| Compound | Space group | System | Theory | Remark | Result |
|---|---|---|---|---|---|
| Ti3Se4 | P63/m | Ga substituting for Ti, 8.33% Ga | GFN1-xTB (tight binding) | - | DOS within ~0.4 eV of EF 2.583 states/eV per atom |
| B2 La1 N1 Rh2 | I4/mmm | neutral La vacancy, 30-atom supercell, elemental reference states | PET-MAD-S 1.6 (machine-learned potential) | - | E_form 4.21 eV |
| Sr2FeNiO6 | Fm-3m | Mn substituting for Fe, 1 in 4 | PBEsol+DMFT | - | maximum long-time d-shell magnetic moment in the paramagnetic phase 3.196 μ_B; maximum equal-time d-shell moment 3.420 μ_B |
| AuCu7Sn8 | P2/m | - | PBEsol+D3(BJ) | - | DOS within ~0.4 eV of EF 0.336 states/eV per atom |
| S2 Sn1 | R-3m | Sn-site Ca (site 2 of 2), 1 in every 12 substituted | r2SCAN+D3(BJ) | doubtful: the cell, or its vacuum, may be too small for this result | substitution energy -0.09 eV |
| NiZrP2 | P4/nmm | S substituting for P (8-fold site), 1 in 16 | DFT (r2SCAN) | - | lattice parameter along the a axis 3.609 angstrom; c-axis length 8.902 angstrom; average distance from the dopant site to its 8 nearest neighbors 2.694 angstrom; ΔV_atom/V_atom 0.304 % |
| C1 Sn1 Ta1 Zr1 | P-3m1 | - | DFT-PBEsol | - | wavenumber of the lowest-lying optical phonon at the Brillouin zone centre (negative if imaginary) 66.37 cm⁻¹ |
| Ag1 Au1 Pd1 | - | (100)-oriented film, ~9 Å thick, indexed on the ordered crystal's axes, outermost Ag replaced by Cd | DFT-PBEsol | - | E_vac − EF 4.79 eV |